Calculated properties

PBEsol on rescaled r²SCAN geometries run on ruthenium (P63/mmc), P at a vacancy trap site (remark: not checked against measurements; the small cell strains the interstitial, raising its energy) finished: log10 of the vacancy-to-host-atom ratio at which half of the phosphorus is trapped at 100 °C = -88.4, log10 of the vacancy-to-host-atom ratio at which half of the phosphorus is trapped at 400 °C = -49.8, log10 of the vacancy-to-host-atom ratio at which half of the phosphorus is trapped at 800 °C = -31.9
RPBE on rescaled r²SCAN geometries run on copper (Fm-3m), P at a vacancy trap site (remark: not checked against measurements) finished: log10 of the vacancy-to-host-atom ratio at which half of the phosphorus is trapped at 100 °C = -38.0, log10 of the vacancy-to-host-atom ratio at which half of the phosphorus is trapped at 400 °C = -21.0, log10 of the vacancy-to-host-atom ratio at which half of the phosphorus is trapped at 800 °C = -13.0
RPBE on rescaled r²SCAN geometries run on nickel monosilicide (Pnma), V_Ni–P complex (remark: not checked against measurements) finished: log10 of the vacancy-to-host-atom ratio at which half of the phosphorus is trapped at 100 °C = -24.3, log10 of the vacancy-to-host-atom ratio at which half of the phosphorus is trapped at 400 °C = -13.7, log10 of the vacancy-to-host-atom ratio at which half of the phosphorus is trapped at 800 °C = -8.9
RPBE on rescaled r²SCAN geometries run on rhodium (Fm-3m), P at a vacancy trap site (remark: not checked against measurements; it has a very soft mode at the vacancy, so its vibrations are rough) finished: log10 of the vacancy-to-host-atom ratio at which half of the phosphorus is trapped at 100 °C = -35.9, log10 of the vacancy-to-host-atom ratio at which half of the phosphorus is trapped at 400 °C = -21.2, log10 of the vacancy-to-host-atom ratio at which half of the phosphorus is trapped at 800 °C = -14.3
PBEsol on rescaled r²SCAN geometries run on RuAl (Pm-3m), P trapped at a vacancy of Ru (remark: not checked against measurements) finished: log10 of the vacancy-to-host-atom ratio at which half of the phosphorus is trapped at 100 °C = -67.4, log10 of the vacancy-to-host-atom ratio at which half of the phosphorus is trapped at 400 °C = -38.0, log10 of the vacancy-to-host-atom ratio at which half of the phosphorus is trapped at 800 °C = -24.4
r²SCAN+rVV10 on rescaled r²SCAN geometries run on CuAl2 (I4/mcm), P trapped at a vacancy of Al (remark: not checked against measurements) finished: log10 of the vacancy-to-host-atom ratio at which half of the phosphorus is trapped at 100 °C = -27.6, log10 of the vacancy-to-host-atom ratio at which half of the phosphorus is trapped at 400 °C = -15.4, log10 of the vacancy-to-host-atom ratio at which half of the phosphorus is trapped at 800 °C = -9.8
r²SCAN+rVV10 on rescaled r²SCAN geometries run on scandium trialuminide (Pm-3m), V_Al–P complex (remark: not checked against measurements) finished: log10 of the vacancy-to-host-atom ratio at which half of the phosphorus is trapped at 100 °C = -43.0, log10 of the vacancy-to-host-atom ratio at which half of the phosphorus is trapped at 400 °C = -24.2, log10 of the vacancy-to-host-atom ratio at which half of the phosphorus is trapped at 800 °C = -15.4
PBEsol on rescaled r²SCAN geometries run on titanium aluminide (P4/mmm), V_Ti–P complex (remark: not checked against measurements; run without spin, though r2SCAN would give the crystal moments) finished: log10 of the vacancy-to-host-atom ratio at which half of the phosphorus is trapped at 100 °C = -47.1, log10 of the vacancy-to-host-atom ratio at which half of the phosphorus is trapped at 400 °C = -27.1, log10 of the vacancy-to-host-atom ratio at which half of the phosphorus is trapped at 800 °C = -17.8